Task: estimate the r²SCAN+D4 result for monoclinic Li2H3IO6 (Cm).
Answer: theoretical E_gap 3.26 eV

Q: What does DFT (r2SCAN) give for beta-tin difluoride (P212121)?
A: The net magnetization is 0.00 μB per atom.

Q: What does DFT (r2SCAN) give for Sc4As3 (I-43d)?
A: The shear modulus μ is 48 GPa and the modulus of elasticity in tension is 123 GPa.

Q: What does DFT (r2SCAN) give for tetragonal NiIr3 (I4/mmm)?
A: The formation enthalpy is 0.01 eV/atom.

Task: estimate the DFT (r2SCAN) result for trigonal Mg3Ga6As8 (P3m1).
Answer: formation enthalpy -0.48 eV/atom

Task: estimate the DFT (r2SCAN) result for the (013) surface of VMo2Si6 (Immm).
Answer: E_surf 2.31 J m⁻²

Task: estimate the hybrid DFT (HSE06) result for Mg2ZnTe3O12 (P-31m).
Answer: V/N 11.5 Å3/atom

Task: estimate the r²SCAN+rVV10 result for a (100)-oriented monoclinic Ba3SnSi3Se surface (Cc).
Answer: E_surf 0.56 J m⁻²

Q: What does r²SCAN+rVV10 give for orthorhombic SnSe (stannous selenide) (Imm2)?
A: The net magnetization is 0.00 μB per atom.

Task: estimate the DFT (r2SCAN) result for tetragonal Mo2ZnB2 (P4/mbm).
Answer: D_calc 8.53 g/cm^3, atomisation energy per atom 5.24 eV/atom and DOS at EF 0.659 per eV per atom

Q: What does DFT (r2SCAN) give for trigonal TmCu3I3Cl3 (P-31m)?
A: The shear modulus μ is 6 GPa and the modulus of elasticity in tension is 17 GPa.

Q: What does B3LYP give for tetragonal Pd3As (I-4)?
A: The net magnetization is 0.00 μB per atom.